DFT results

Formula  Space group  System  Method  Remark  Result
amorphous InGaZnO4 with 6.9 OH per nm²  -  band of the wag of SiH2 bonded to two O (mixed with the antisymmetric Si-O stretch of O bonded to Ga and Si; one mode per cell) at the reacting site after the step O-H* + O-SiH2(NEt2)* → (O)2SiH2* + HNEt2 (earlier: SiH2(NEt2)2 binds at O-H and loses NEt2 as HNEt2), 1.2 nm² cell  r2SCAN+rVV10  such values missed their lab check in r2SCAN+rVV10; one small patch, and a learned potential made the glass; the product may have lower forms  ν̃_harm 937 1/cm
otherwise clean Si0.25Ge0.75(001)-2×1  -  band of the Si-H stretch of SiH bonded to two Ge and Si (one mode per cell) at the reacting site before the step Cl* + H* → HCl(g) (at neighbouring atoms of two dimers in one row (Si-Cl and Si-H)), lateral cell size 2.5 nm²  rev-vdW-DF2  -  ν̃_harm 2089 1/cm
dimerized Ge(100)-(2×1) slab with one Ge–OH and one Ge–H bond per dimer (all Ge–OH on the same side of the row)  -  band of the C-C stretch of CH3 bonded to C (mixed with the rock of CH3 bonded to C; the 3rd highest in wavenumber of 3 such; one mode per cell) at the reacting site after the step O-H* + Hf(NEtMe)4 → O-Hf(NEtMe)3* + HNEtMe, lateral cell size 1.3 nm²  DFT (PBEsol)  the product may have lower forms  ν̃_harm 883 1/cm
theta-aluminium oxide  C2/m, monoclinic  H_i-Hf_Al associate, charge -2, Cs symmetry, local vibrational mode: the highest of 3  HSE06 at r2SCAN's lattice  -  harmonic wavenumber for a supercell of 100 lattice sites with single-k-point sampling 1697 1/cm
otherwise H-terminated Si(110)  -  band of the bend of SiH bonded to Ge and two Si (mixed with the bend of SiH bonded to three Si; 2 modes per cell) beside the reacting site before the step SiH2Cl2(g) → SiH2Cl* + Cl* (at two bonded surface atoms (bare Si and bare Ge)), lateral cell size 1.3 nm²  rev-vdW-DF2  -  intensity-weighted mean harmonic frequency 591 1/cm
OH-terminated α-cristobalite SiO2(101) with 4.9 single Si-OH groups per nm²  -  band of the umbrella of CH3 bonded to O (one mode per cell) at the reacting site after the step O-HfCl3* + MeOH → O-HfCl2(OMe)* + HCl (earlier: HfCl4 binds at O-H and loses Cl as HCl), lateral cell size 1.6 nm²  r2SCAN+rVV10  such values missed their lab check in r2SCAN+rVV10; the product may have lower forms  ν̃_harm 1468 1/cm; harmonic wavenumber ν̃ of the deuterated analogue (D instead of H) 1093 1/cm
clean Ru(0001)  -  band of the Ru-C stretch of C bonded to Ni, O and Ru (mixed with the motion of the slab's own bonds; skeletal bend at Ni bonded to three C and three Ru; 2 modes per cell) at the reacting site after the step Ni(CO)4 → Ni(CO)3* + CO*, lateral cell size 1.0 nm²  rev-vdW-DF2  such values missed their lab check in r2SCAN+rVV10; the product may have lower forms  intensity-weighted mean harmonic frequency 430 1/cm
alpha-gallium mononitride  -  P_N-P_N associate, charge +2, Cs symmetry, local vibrational mode: the 3rd highest of 4, in a phonon gap  HSE06 at r2SCAN's lattice  its lab check passed, but had no case like this  ν_harm 442 1/cm
(-111) facet of monoclinic HfO2 hydroxylated to 2.3 terminal and 2.3 bridging OH sites per nm²  -  band of the Hf-O stretch of OH bonded to two Hf (mixed with the bend of OH bonded to two Hf; the higher in wavenumber of 2 such; one mode per cell) at the reacting site before the step O-H* + O-Hf(OH)3* → (O)2Hf(OH)2* + H2O (earlier: HfCl4 binds at O-H and loses Cl as HCl, then H2O replaces the grafted group's Cl with OH, releasing HCl (three times)), lateral cell size 1.3 nm²  DFT (PBEsol)  such values missed their lab check in r2SCAN+rVV10; less sure, as it couples to atoms that were held  ν̃_harm 500 1/cm
β-Si3N4(0001) covered with NH2 (6.0 nm⁻²) and NH (6.0 nm⁻²)  -  band of the Si-N stretch of NH2 bonded to Si (mixed with the motion of the slab's own bonds; 7 modes per cell) at the reacting site before the step N-H* + MoCl5 → N-MoCl4* + HCl, lateral cell size 1.5 nm²  r2SCAN+rVV10  such values missed their lab check in r2SCAN+rVV10  intensity-weighted mean harmonic frequency 835 1/cm; harmonic wavenumber ν̃ of the deuterated analogue (D instead of H) 791 1/cm
bixbyite In2O3  Ia-3  Be on In's site, charge -1, C1 symmetry, local vibrational mode: the highest of 3 found about its light atoms, mainly a stretch of O-Be  DFT (r2SCAN)  its lab check passed, but had no case like this  ν_harm 776 1/cm; harmonic LVM frequency with one ¹⁶O located 1.60 Å from the defect Be replaced by ¹⁸O 769 1/cm
hexagonal La2O3  P-3m1  Ge on La's site next to interstitial O, charge -1, C1 but nearly Cs symmetry, local vibrational mode: the 2nd highest of 5, mostly of atoms other than the defect's O  RPBE at r2SCAN's lattice  its lab check passed, but had no case like this; the structure may be metastable in r2SCAN; the structure changed as it relaxed  ν_harm 642 1/cm
clean Mo(110)  -  band of the up-and-down vibration of H bonded to three Mo (mixed with the in-plane vibration of H bonded to three Mo; one mode per cell) at the reacting site after the step SiH4 → SiH3* + H*, lateral cell size 1.1 nm²  DFT (PBEsol)  such values missed their lab check in r2SCAN+rVV10; the product may have lower forms  ν̃_harm 1226 1/cm
hydroxylated m-ZrO2(-111) (4.5 μ-OH per nm²)  -  band of the Zr-O stretch of OH bonded to Hf and Zr (one mode per cell) at the reacting site after the step O-HfCl3* + H2O → O-HfCl2(OH)* + HCl (earlier: HfCl4 binds at O-H and loses Cl as HCl), lateral cell size 1.3 nm²  DFT (PBEsol)  such values missed their lab check in r2SCAN+rVV10; the product may have lower forms; less sure, as it couples to atoms that were held  ν̃_harm 402 1/cm
4H-carborundum  -  P_Si-Cl_C associate, 4H polytype, charge +2, Cs symmetry, local vibrational mode: the 3rd highest of 3, mostly of atoms other than the defect's P, in a phonon gap  RPBE at r2SCAN's lattice  its lab check passed, but had no case like this  ν_harm 663 1/cm
clean Al(111)  -  band of the antisymmetric deformation of CH3 bonded to Al (mixed with the antisymmetric deformation of CH3 bonded to Si; 2 modes per cell) at the reacting site after the step SiMe3* → SiMe2* + Me* (earlier: SiMe3(NMe2) dissociates at its bond to NMe2), lateral cell size 1.1 nm²  rev-vdW-DF2  such values missed their lab check in r2SCAN+rVV10; the product may have lower forms  intensity-weighted mean harmonic frequency 1390 1/cm
β-gallia  -  O_i-Al_Ga associate, charge 0, at a 6-fold site of Ga and a 3-fold site of O, C1 symmetry, local vibrational mode: the only one, mainly a stretch of O-O  DFT (r2SCAN)  its lab check passed, but had no case like this  ν_harm 1008 1/cm; harmonic wavenumber for a supercell of 80 lattice sites with single-k-point sampling 1007 1/cm; ω_harm (¹⁶O→¹⁸O at defect O) 981 1/cm; harmonic LVM frequency (¹⁸O instead of ¹⁶O on one atom 1.45 Å away from the defect oxygen) 979 1/cm
clean Co(0001)  -  band of the skeletal bend at CH bonded to two C and Co (mixed with the Co-C stretch of CH bonded to two C and Co; the lower in wavenumber of 2 such; one mode per cell) at the reacting site after the step aniline → NHPh* + H* (aniline dissociates at a bond to H), lateral cell size 0.8 nm²  rev-vdW-DF2  such values missed their lab check in r2SCAN+rVV10; the product may have lower forms  ν̃_harm 478 1/cm
wurtzite aluminium nitride  P6_3mc, hexagonal  V_Al-Si_Al associate, charge -2, C1 symmetry, local vibrational mode: the only one, mainly a stretch of N-Si  PBEsol at r2SCAN's lattice  -  ν_harm 973 1/cm
zincblende aluminium arsenide  -  Te_As-C_As associate, charge 0, Cs symmetry, local vibrational mode: the 3rd highest of 13 found about its light atoms, mainly a stretch of Al-C  HSE06 at r2SCAN's lattice  further local modes may be missing  harmonic wavenumber for a supercell of 64 lattice sites with single-k-point sampling 613 1/cm
cubic yttrium(III) oxide  Ia-3, cubic  O_i-Al_Y associate, charge 0, C1 symmetry, local vibrational mode: the highest of 2, mainly a stretch of O-O  DFT (r2SCAN)  its lab check passed, but had no case like this  ν_harm 873 1/cm; ω_harm (¹⁶O→¹⁸O at defect O) 851 1/cm; harmonic LVM frequency (¹⁸O instead of ¹⁶O on one atom 1.49 Å away from the defect oxygen) 846 1/cm
clean Ir(111)  -  band of the symmetric N-C stretch of CH3 bonded to N (one mode per cell) at the reacting site after the step SiMe3* → SiMe2* + Me* (earlier: SiMe3(NMe2) dissociates at its bond to NMe2), lateral cell size 1.0 nm²  rev-vdW-DF2  such values missed their lab check in r2SCAN+rVV10; the product may have lower forms  ν̃_harm 891 1/cm
zinc-blende GaAs  F-43m  B on Ga's site next to Mg on Ga's site, charge -1, Cs symmetry, local vibrational mode: the 2nd highest of 6  HSE06 at r2SCAN's lattice  -  harmonic wavenumber for a supercell of 64 lattice sites with single-k-point sampling 521 1/cm
rhombohedral LaAlO3  R-3c  Si on Al's site next to interstitial H, charge 0, C1 symmetry, local vibrational mode: the highest of 3  PBEsol at r2SCAN's lattice  may depend on the cell's size and k-points  ν_harm 1554 1/cm